Calculated properties

UIr2 [P63/mmc]
functional: r2SCAN
net magnetization: 0.00 μB/atom

tetragonal V4Pd5Cu [P4/m]
functional: r2SCAN
mass density: 9.27 g/cm^3
energy relative to competing phases: 40 meV per atom
atomisation energy per atom: 4.52 eV per atom
density of states at the Fermi level: 0.85 per eV per atom

orthorhombic TiGeO4 [Cmmm]
functional: r2SCAN
formation energy per atom: -2.56 eV per atom

tetragonal Ti8MnCu7 [P4mm]
functional: r2SCAN
formation energy per atom: -0.10 eV per atom

orthorhombic Ba2CuZrN3 [Cmce]
functional: r2SCAN
formation energy per atom: -1.05 eV per atom

monoclinic MnPtSi2 [P21/m]
functional: PBEsol
B0: 198 GPa

hexagonal diplatinum silicide
functional: r2SCAN
G: 32 GPa
Young's modulus: 92 GPa

hexagonal LuScFe8B2 [P6/mmm]
functional: r2SCAN
remark: the magnetic order is undecided
net magnetization: 0.00 μB/atom

cubic MnFe7 [Im-3m]
functional: r2SCAN
cell volume per atom: 12.1 Å3/atom

orthorhombic indium sesquiselenide [Fddd]
functional: r2SCAN+rVV10
net magnetization: 0.00 μB/atom

monoclinic Al3Sn2F17 [Cm]
functional: r2SCAN
cell volume per atom: 14.0 Å3/atom

trigonal Mo3ReO12 [P31m]
functional: r2SCAN+U
net magnetization: 0.00 μB/atom

tetragonal Ta2V4InSn [P4/mmm], (113) surface
functional: r2SCAN
surface formation energy: 2.04 J m⁻²

trigonal Zn3ZrS5 [P3m1], spin-restricted
functional: r2SCAN+rVV10
mass density: 4.03 g/cm^3
atomisation energy per atom: 4.15 eV per atom
density of states at the Fermi level: 0.114 per eV per atom

orthorhombic V14Fe3B2 [Cmmm]
functional: r2SCAN
B0: 172 GPa

monoclinic In2MoO6 [C2/c]
functional: r2SCAN
theoretical lowest direct bandgap: 2.34 eV